Simulation summary

LAK on r2SCAN geometries predicts that an O atom (bonded to 2 Ga and 1 Zn at 1.82 to 1.92 Å) in amorphous InGaZnO4 (defect-free, quenched sample 8) (remark: such values missed their lab check; a learned potential made the glass) has a quadrupole coupling C_Q of ¹⁷O of 4.52 MHz.
r²SCAN predicts that an O atom (bonded to 2 In and 2 Zn at 1.94 to 2.10 Å) in amorphous mixed oxide of indium, gallium and zinc in the atomic proportions 2:1:1 (defect-free, quenched sample 4) (remark: such values missed their lab check; a learned potential made the glass) has a quadrupole coupling C_Q of ¹⁷O of 1.67 MHz and a field-gradient asymmetry η of 0.69.
LAK on r2SCAN geometries gives an O atom (bonded to 4 In; 3.83 Å from the defect) at interstitial H (charge -1; as a hydroxyl; nearest metals In at 2.2 Å, In at 2.4 Å, In at 2.5 Å, In at 3.0 Å and In at 3.4 Å) in amorphous In2O3 (remark: such values missed their lab check; a learned potential made the glass; it may ionize in a larger cell; metals trap two of the electrons, and in HSE06 such forms are almost never as stable as charge +1; the sign means little, as η is near 1) a quadrupole coupling C_Q of ¹⁷O of -2.11 MHz.
r²SCAN gives an O atom (bonded to 3 In and 1 Zn; 3.89 Å from the defect) at interstitial H (charge -1; as a hydroxyl; nearest metals In at 2.3 Å, Zn at 2.3 Å, In at 2.4 Å, In at 2.5 Å and In at 2.9 Å) in amorphous indium zinc oxide with an atomic In:Zn ratio of 2:1 (remark: such values missed their lab check; a learned potential made the glass; it may ionize in a larger cell; metals trap two of the electrons, and in HSE06 such forms are almost never as stable as charge +1; includes a lasting rearrangement of the glass) a quadrupole coupling C_Q of ¹⁷O of 2.52 MHz and a field-gradient asymmetry η of 0.47.
r²SCAN predicts that an O atom (bonded to 1 Ga and 2 Zn; 3.75 Å from the defect) at an O vacancy (charge 0; the missing O was bonded to 1 Ga and 2 Zn; nearest metals Zn at 1.4 Å, Ga at 1.5 Å, Zn at 2.2 Å, Ga at 3.2 Å and Ga at 3.5 Å) in amorphous gallium zinc oxide with an atomic Ga:Zn ratio of 1:2 (remark: such values missed their lab check; a learned potential made the glass) has a quadrupole coupling C_Q of ¹⁷O of 5.76 MHz and a field-gradient asymmetry η of 0.71.
LAK on r2SCAN geometries predicts that an O atom (bonded to 3 Ga; 3.01 Å from the defect) at interstitial H (charge +1; as a hydroxyl; nearest metals Ga at 2.5 Å, Ga at 2.5 Å, Ga at 2.7 Å, Ga at 3.3 Å and Ga at 3.5 Å) in amorphous indium gallium oxide with an atomic In:Ga ratio of 1:2 (remark: such values missed their lab check; a learned potential made the glass) has a quadrupole coupling C_Q of ¹⁷O of 6.12 MHz.
LAK on r2SCAN geometries gives an O atom (bonded to 4 Zn at 1.94 to 1.97 Å) in amorphous mixed oxide of indium, gallium and zinc in the atomic proportions 2:1:3 (defect-free, quenched sample 1) (remark: such values missed their lab check; a learned potential made the glass) a quadrupole coupling C_Q of ¹⁷O of -1.62 MHz.
r²SCAN gives an O atom (bonded to 2 In, 1 Ga and 1 Zn; 2.87 Å from the defect) at interstitial H (charge -1; as a hydroxyl; nearest metals Ga at 2.3 Å, Zn at 2.4 Å, Zn at 2.5 Å, Zn at 2.5 Å and In at 3.1 Å) in amorphous In-Ga-Zn oxide (In:Ga:Zn = 1:1:2) (remark: such values missed their lab check; a learned potential made the glass; it may ionize in a larger cell; metals trap two of the electrons, and in HSE06 such forms are almost never as stable as charge +1) a quadrupole coupling C_Q of ¹⁷O of 1.59 MHz and a field-gradient asymmetry η of 0.47.
HSE06 on r2SCAN geometries gives an O atom (bonded to 4 In; 2.71 Å from the defect) at an O vacancy (charge +2; the missing O was bonded to 3 In and 1 Ga; nearest metals In at 2.2 Å, In at 2.3 Å, In at 2.4 Å, Ga at 2.4 Å and In at 3.1 Å) in amorphous In-Ga-Zn oxide (In:Ga:Zn = 4:1:1) (remark: such values missed their lab check; a learned potential made the glass) a quadrupole coupling C_Q of ¹⁷O of 3.63 MHz.
r²SCAN predicts that an O atom (bonded to 2 Ga and 1 Zn; 2.72 Å from the defect) at interstitial H (charge -1; as a hydroxyl; nearest metals Zn at 2.4 Å, Zn at 2.5 Å, Ga at 2.5 Å, Ga at 2.8 Å and In at 3.2 Å) in amorphous In-Ga-Zn oxide (In:Ga:Zn = 1:1:4) (remark: such values missed their lab check; a learned potential made the glass; it may ionize in a larger cell; metals trap two of the electrons, and in HSE06 such forms are almost never as stable as charge +1; includes a lasting rearrangement of the glass) has a quadrupole coupling C_Q of ¹⁷O of 5.65 MHz and a field-gradient asymmetry η of 0.21.
LAK on r2SCAN geometries gives an O atom (bonded to 1 In and 2 Ga; to 1 In and 3 Ga without the defect; 1.81 Å from the defect) at interstitial H (charge -1; as a hydroxyl; nearest metals In at 2.4 Å, Ga at 2.5 Å, In at 2.5 Å, In at 2.7 Å and Ga at 3.0 Å) in amorphous In-Ga oxide (In:Ga = 1:1) (remark: such values missed their lab check; a learned potential made the glass; metals trap two of the electrons, and in HSE06 such forms are almost never as stable as charge +1; includes a lasting rearrangement of the glass) a quadrupole coupling C_Q of ¹⁷O of -5.49 MHz.
HSE06 on r2SCAN geometries predicts that an O atom (bonded to 3 In at 2.07 to 2.25 Å) in amorphous mixed oxide of indium, gallium and zinc in the atomic proportions 3:1:1 (defect-free, quenched sample 4) (remark: such values missed their lab check; a learned potential made the glass) has a quadrupole coupling C_Q of ¹⁷O of 5.15 MHz.
LAK on r2SCAN geometries predicts that an O atom (bonded to 2 Ga and 1 Zn; 3.48 Å from the defect) at an O vacancy holding two H (charge 0; as two H on metals; the missing O was bonded to 2 Ga and 1 Zn; nearest metals Ga at 1.7 Å, Zn at 2.0 Å, Ga at 2.0 Å, Ga at 3.1 Å and In at 3.4 Å) in amorphous mixed oxide of indium, gallium and zinc in the atomic proportions 1:3:2 (remark: such values missed their lab check; a learned potential made the glass) has a quadrupole coupling C_Q of ¹⁷O of 5.40 MHz.
HSE06 on r2SCAN geometries gives an O atom (bonded to 3 In and 1 Zn at 2.02 to 2.31 Å) in amorphous indium zinc oxide with an atomic In:Zn ratio of 1:1 (defect-free, quenched sample 2) (remark: such values missed their lab check; a learned potential made the glass) a quadrupole coupling C_Q of ¹⁷O of -1.95 MHz.
LAK on r2SCAN geometries gives an O atom (bonded to 2 Ga and 1 Zn at 1.79 to 1.96 Å) in amorphous Ga-Zn oxide (Ga:Zn = 2:1) (defect-free, quenched sample 1) (remark: such values missed their lab check; a learned potential made the glass) a quadrupole coupling C_Q of ¹⁷O of 5.50 MHz.
LAK on r2SCAN geometries predicts that an O atom (bonded to 3 Zn; 2.77 Å from the defect) at interstitial H (charge +1; as a hydroxyl; nearest metals Zn at 2.3 Å, Zn at 2.4 Å, Zn at 2.5 Å, Zn at 2.7 Å and Zn at 3.0 Å) in amorphous Ga-Zn oxide (Ga:Zn = 1:5) (remark: such values missed their lab check; a learned potential made the glass) has a quadrupole coupling C_Q of ¹⁷O of 2.66 MHz.
HSE06 on r2SCAN geometries gives an O atom (bonded to 3 In; 2.91 Å from the defect) at interstitial H (charge -1; as H on metal; nearest metals Zn at 1.8 Å, In at 1.9 Å, Zn at 3.0 Å, Zn at 3.1 Å and In at 3.2 Å) in amorphous mixed oxide of indium, gallium and zinc in the atomic proportions 4:2:3 (remark: such values missed their lab check; a learned potential made the glass; usually not the lowest form at this charge) a quadrupole coupling C_Q of ¹⁷O of 4.02 MHz.
LAK on r2SCAN geometries gives an O atom (bonded to 2 In and 1 Ga at 1.84 to 2.21 Å) in amorphous indium gallium oxide with an atomic In:Ga ratio of 2:1 (defect-free, quenched sample 2) (remark: such values missed their lab check; a learned potential made the glass) a quadrupole coupling C_Q of ¹⁷O of 5.67 MHz.
HSE06 on r2SCAN geometries predicts that an O atom (bonded to 3 Ga at 1.87 to 1.89 Å) in amorphous mixed oxide of indium, gallium and zinc in the atomic proportions 3:1:2 (defect-free, quenched sample 7) (remark: such values missed their lab check; a learned potential made the glass) has a quadrupole coupling C_Q of ¹⁷O of 5.54 MHz.
HSE06 on r2SCAN geometries gives an O atom (bonded to 3 Ga; 3.47 Å from the defect) at interstitial H (charge +1; as a hydroxyl; nearest metals Ga at 2.4 Å, Ga at 2.5 Å, Ga at 2.7 Å, Ga at 3.1 Å and Ga at 3.3 Å) in amorphous Ga2O3 (remark: such values missed their lab check; a learned potential made the glass; includes a lasting rearrangement of the glass) a quadrupole coupling C_Q of ¹⁷O of 7.13 MHz.
HSE06 on r2SCAN geometries predicts that an O atom (bonded to 2 In and 1 Ga at 1.87 to 2.23 Å) in amorphous mixed oxide of indium, gallium and zinc in the atomic proportions 5:1:6 (defect-free, quenched sample 4) (remark: such values missed their lab check; a learned potential made the glass) has a quadrupole coupling C_Q of ¹⁷O of 5.34 MHz.
r²SCAN gives an O atom (bonded to 3 In and 1 Zn; 3.33 Å from the defect) at an O vacancy holding one H (charge +1; as H on metal; the missing O was bonded to 2 In and 2 Zn; nearest metals Zn at 1.7 Å, In at 2.5 Å, In at 2.7 Å, Zn at 2.8 Å and Ga at 3.1 Å) in amorphous mixed oxide of indium, gallium and zinc in the atomic proportions 5:1:3 (remark: such values missed their lab check; a learned potential made the glass; includes a lasting rearrangement of the glass) a quadrupole coupling C_Q of ¹⁷O of 1.78 MHz and a field-gradient asymmetry η of 0.36.
LAK on r2SCAN geometries gives an O atom (neighbours Ga at 1.87 Å (which has 4 O), Ga at 2.07 Å (5 O), Zn at 2.20 Å (5 O), In at 2.21 Å (5 O); 3.01 Å from the defect) at interstitial H (charge -1; as H on metal; nearest metals Zn at 1.6 Å, In at 2.2 Å, Ga at 2.2 Å, Ga at 3.3 Å and Zn at 3.6 Å) in amorphous In-Ga-Zn oxide (In:Ga:Zn = 1:2:1) (remark: such values missed their lab check; a learned potential made the glass; usually not the lowest form at this charge; includes a lasting rearrangement of the glass) a quadrupole coupling C_Q of ¹⁷O of 3.25 MHz and a field-gradient asymmetry η of 0.83.
HSE06 on r2SCAN geometries predicts that an O atom (bonded to 3 Ga; 3.35 Å from the defect) at an O vacancy holding one H (charge +1; as H on metal; the missing O was bonded to 3 Ga; nearest metals Ga at 1.8 Å, Ga at 2.2 Å, Ga at 2.3 Å, Ga at 2.8 Å and Ga at 3.4 Å) in amorphous indium gallium oxide with an atomic In:Ga ratio of 1:5 (remark: such values missed their lab check; a learned potential made the glass) has a quadrupole coupling C_Q of ¹⁷O of 6.14 MHz.